Zn2HfO4 [C2/m], -0.5% biaxial strain in the (010) plane; HSE06; calculated Eg: 4.57 eV
orthorhombic K2Li2TiSe4 [C222], under +2.25% shear between [100] and [001]; HSE06; calculated Eg: 2.70 eV
GaAlB3N5 [R3m], at 20 GPa; AM05; calculated Eg: 2.13 eV
orthorhombic ordered Sc0.25Ga0.25Al0.5N [Cmmm], ε_[100] = +1.5%, uniaxial; HSE06; calculated Eg: 3.42 eV
tetragonal Lu2PdAg [P4/mmm], keeping the Y2PdAg lattice; HSE06; calculated Eg: 0.00 eV
Al2BNP2 [Cm]; rVV10; calculated Eg: 0.40 eV
monoclinic CoAlSi [P2_1/m], at 3 GPa; PBEsol; calculated Eg: 0.00 eV
tetragonal IrIn6 [P4/mmm], +3% (110) biaxial strain; HISS; calculated Eg: 0.00 eV
tetragonal ordered Sc0.5Al0.5N [P4/nmm], at 1.5 GPa; r2SCAN; calculated Eg: 0.62 eV
Mg2ZrTi [P4mm]; rev-vdW-DF2; calculated Eg: 0.00 eV
tetragonal W3Li2 [I4/mmm]; HISS; calculated Eg: 0.00 eV
LuCo2Ge2 [I4/mmm], +3% uniaxial strain along [001]; HSE06; calculated Eg: 0.00 eV
SrCaGa [P4/nmm]; PBEsol; calculated Eg: 0.00 eV
orthorhombic zinc metagermanate [Amm2]; PBE0+SOC; calculated Eg: 4.11 eV
MgCdZn2Se4 [I-42m]; HSE06; calculated Eg: 2.39 eV
calcium metagermanate perovskite [Pnma], ε_[001] = -0.5%, uniaxial; HSE06; calculated Eg: 3.95 eV
tetragonal YTi2TaO8 [I-4m2]; DD-RSH-CAM; calculated Eg: 5.48 eV
cubic scandium aluminate [Pm-3m]; WC; calculated Eg: 1.45 eV
orthorhombic Hf2GeTiO8 [Cmm2], keeping the Hf2ZrTiO8 lattice; HSE06; calculated Eg: 3.59 eV
orthorhombic W2TiMoTe8 [Pmm2]; r²SCAN+rVV10; calculated Eg: 0.00 eV
monoclinic CsRb2InBr3Cl [Pm], +0.8% (001) biaxial strain; HSE06; calculated Eg: 4.11 eV
cubic V3Pd [Pm-3n], keeping the V3Ni lattice; PBEsol; calculated Eg: 0.00 eV; vs experiment: unstrained V3Pd (A15, Pm-3n): band gap 0 eV (a metal, no gap)
monoclinic AuLaO2 [P2_1/m]; M06-2X; calculated Eg: 6.07 eV
trigonal KGeSb [P3m1]; HSE12; calculated Eg: 0.68 eV